First-principles data

Calculations on IrNiCu2 (space group Pmm2) with DFT-PBEsol yield a V/N of 11.9 Å³/atom.

Calculations on zinc silicon nitride (space group R-3m, no. 166) (+1.5% uniaxial deformation along [0001], cell otherwise fixed) with DFT (r2SCAN) yield an average nearest-neighbor distance ⟨dNN⟩ of 1.994 angstrom, a shortest Zn–neighbor distance in the first coordination shell of 2.220 angstrom and a longest Zn–neighbour distance in the first coordination sphere of 2.220 angstrom.

With hybrid DFT (HSE06), we obtain for CaGa2S2Te2 (space group C2, no. 5) a formation energy of -1.00 eV/atom.

With hybrid DFT (HSE06), we obtain for AuCs4P2Rb (space group R-3m, no. 166) a formation energy of -0.31 eV/atom.

With DFT (r2SCAN), we obtain for β-dialuminium titanium pentaoxide (+2.4% axial strain in the [010] direction) a calculated band gap of 3.48 eV.

With hybrid DFT (HSE06), we obtain for Na3Po2Se2Ta (space group Fmm2, no. 42) a calculated Eg (direct) of 1.331 eV.

With DFT-PBEsol, we obtain for ordered CdSe0.75Te0.25 (space group Cmmm, no. 65) a formation energy of -0.40 eV/atom.

Calculations on Hf4ZnC2S (space group P-6m2) with vdW-DF2 yield a calculated band gap of 0.00 eV.

Calculations on MgNi (space group P4/mmm, no. 123) with hybrid DFT (HSE06) yield a formation energy of -0.16 eV/atom.

Calculations on BrCl3Li2Na2 (space group P4/mmm, no. 123) with DFT (LDA) yield a me* of 0.38 m_e.

Calculations on CdKP (space group P63/mmc, no. 194) with vdW-DF3-opt1 (remark: without LO-TO splitting) yield a highest Γ-point phonon frequency of 276 cm-1.

With PET-OMAD-S (machine-learned potential), we obtain for TaPt (space group Cmcm) (+1.5% biaxial strain in the (010) plane) a lowest Γ-point phonon frequency excluding acoustic modes (imaginary reported as negative) of 78.44 cm-1.

Calculations on Ni2PtSc (space group P4/mmm, no. 123) (under 10 GPa) with DFT (r2SCAN) yield a magnetization M of 0.17 μ_B/atom.

With PET-OMat-S (machine-learned potential), we obtain for Li2SiN2 (space group I4/mmm) an elastic stiffness constant C11 of 74.01 GPa, an elastic stiffness constant C12 of 16.34 GPa, an elastic stiffness constant C13 of 35.75 GPa, an elastic stiffness constant C33 of 148.7 GPa and an elastic stiffness constant C44 of -5.64 GPa.

With DFT-PBEsol, we obtain for GeSi4Sn (space group Cm, no. 8) (remark: doubtful: the gap is so narrow that the bands may be inverted) a reciprocal of the direction-averaged inverse hole effective mass of 0.159 m_e.

With DD-r²SCANH, we obtain for dilithium oxide (space group P42/mnm, no. 136) (initial structure: P42/mnm) a calculated band gap of 6.89 eV. In the lab, Li2O (Fm-3m) shows a band gap of 8.0 eV (single crystal).

With DFT (r2SCAN), we obtain for CaTeO4 (space group P2/c) a me* of 0.53 m_e.

Calculations on L21 HfPd2Sn with r²SCAN+D3(BJ)+SOC yield a formation energy of -0.73 eV/atom.

With DFT-PBEsol, we obtain for Al3RhRu2 (space group Cmmm, no. 65) (remark: without LO-TO splitting) a highest Γ-point phonon frequency of 350 cm-1.

With PET-MAD-S 1.6+D3(BJ) (machine-learned potential), we obtain for NaBrF2 (space group P63/mmc) a V/N of 17.8 Å³/atom.

With DFT-PBEsol, we obtain for NiCu4Sn (space group F-43m) (remark: without LO-TO splitting) a highest Γ-point phonon frequency of 371 cm-1.

With DFT (r2SCAN), we obtain for AsB2P (space group I-42d, no. 122) a bulk elastic modulus of 156 GPa.

Calculations on Al2As6BGa3 (space group P3m1, no. 156) (+1.6% biaxial (0001) strain at constant perpendicular cell length) with hybrid DFT (HSE06) yield a calculated band gap of 0.58 eV.

Calculations on cadmium thioindate (space group I4/m, no. 87) with DFT (r2SCAN) (remark: without LO-TO splitting) yield a highest Γ-point phonon frequency of 346 cm-1. Experimentally, CdIn2S4 (spinel, Fd-3m) has a highest zone-centre phonon of 374 cm⁻¹ (76 K, A1g, Raman).